Calculated properties

crystal, case, theory, result
gaseous BO⁻, "singlet, anion of: boron monoxide", ωB97X-D3(BJ), B-O internuclear distance 1.237 Å
first transition state in the aqueous cleavage of the B-O bond of B(OH)2-OSi(OH)3 (a cluster model of borosilicate glass) by F⁻ with NH4⁺, "3 further explicit waters, etchant at 1 mol/L, its parts already together, associative path; at this point: B-F forms", B3LYP-D4/C-PCM, B–O(leaving group) distance 1.396 Å; magnitude of the imaginary frequency ν‡ 209 cm^-1; B-F distance (forming bond) 2.065 Å; angle between the forming bond and the leaving-group bond 97 degrees